DFT results

With r2SCAN meta-GGA, we obtain for silver selenite (Ag₂SeO₃) (P2₁/c) a shortest Se–O distance of 1.71 angstrom and a shortest Ag–O distance of 2.31 angstrom. Calculations on NiCu (P4/nmm) with r2SCAN meta-GGA yield a net magnetization of 0.33 T and a DOS spin polarization at EF of -54 %.